DFT results

Compound; Symmetry; Theory; Total energy with respect to the C2221-ordered phase [meV per atom]
In3PAs2; I-4m2; LDA; 1.745